DFT results

| crystal | method | remark | log10 k_fwd (s⁻¹) at 200 °C | log10 k_fwd (s⁻¹) at 300 °C | log10 k_fwd (s⁻¹) at 400 °C | lg(k_rev/s⁻¹) at 300 °C, site-normalised, unit coverages |
|---|---|---|---|---|---|---|
| CH3CNHCH3* → CH3CNHCH2* + H* on Rh(111) | harmonic transition-state theory on optB88-vdW//rev-vdW-DF2 | the same calculation in rev-vdW-DF2 missed its lab check on barriers | 4.1 | 5.6 | 6.6 | 5.7 |
| the reaction SiH2CH3* → CH3* + SiH2* on Co/Si-terminated CoSi2(110) | harmonic transition-state theory on optB88-vdW//rev-vdW-DF2 | the same calculation in rev-vdW-DF2 missed its lab check on barriers | 0.2 | 2.4 | 3.9 | 5.7 |